compound  space group  case  theory  remark  result
FeNi3S4  P-43m  -  HSE06  doubtful  largest local spin magnetic moment μ$_{spin}$ 3.147 Bohr magnetons
Rb2ReBr6  Fm-3m  -  HSE06  not the ground state  largest local spin magnetic moment μ$_{spin}$ 2.004 Bohr magnetons
NaFeF$_{3}$  #62  (001) face, 8.1 Å film  r2SCAN  -  largest local spin magnetic moment μ$_{spin}$ 3.566 Bohr magnetons
Ga$_{16}$BiSe$_{15}$  #156  -  r2SCAN+D3(BJ)  doubtful  largest local spin magnetic moment μ$_{spin}$ 0.099 Bohr magnetons
CrI3  R-3  sheet, 2 layers  r2SCAN+rVV10  -  largest local spin magnetic moment μ$_{spin}$ 3.171 Bohr magnetons
Sr$_{6}$Sn$_{2}$O  #14  neutral Sr vacancy defect ($\mathrm{Vac_{Sr}}$) (site 3 of 3), 36-atom cell  r2SCAN  -  largest local spin magnetic moment μ$_{spin}$ 0.033 Bohr magnetons
Ba$_{3}$EuH$_{4}$Cl$_{4}$  #107  -  HSE06  -  largest local spin magnetic moment μ$_{spin}$ 6.871 Bohr magnetons; ΔE$_{mix}$ vs. P4/nmm EuHCl and P4/nmm BaHCl 9.815 meV atom⁻¹
HCrO$_{2}$  #9  -  MS-PBEl  -  largest local spin magnetic moment μ$_{spin}$ 2.817 Bohr magnetons